First-principles data

We ran r2SCAN+rVV10 on the ligand transfer F* + Ga(CH3)3 → CH3* + GaF(CH3)2, which hands CH3 to a top Zr atom (originally bonded to 6 F) on β-ZrF4(-111) surface (A = 1.80 nm² per surface cell) and found that its C-Zr distance at the transition state (a bond that the reaction forms) is 2.27 Å, its Ga-F distance at the transition state (a bond that the reaction forms) is 1.91 Å, its Ga-C distance at the transition state (a bond that the reaction breaks) is 2.83 Å, its F-Zr distance at the transition state (a bond that the reaction breaks) is 2.09 Å and its lower bound on the transition state's imaginary frequency is 47 cm-1.